Calculated properties

At the DFT (PBEsol) level, neutral antisite Se on the In sublattice (Se_In) (next to 1 Se and 5 Te) in Ga₃In₄Te₆Se (P1̄) (28-atom cell, μ_i = μ_i(pure element)) shows an E_f of 0.79 eV.